| Crystal | Space group | Theory | Remark | Maximum on-site magnetic moment [μ_B] | Magnetization [T] | min(E_non-FM) − EFM [meV per magnetic atom] |
|---|---|---|---|---|---|---|
| CoCrO(PO4) | Imma, orthorhombic | r2SCAN+U | - | 2.62 | 0.00 | -48 |
| Li3CrF6 | R-3, rhombohedral | r2SCAN+U | the magnetic order is undecided | 2.40 | 0.34 | 0.0 |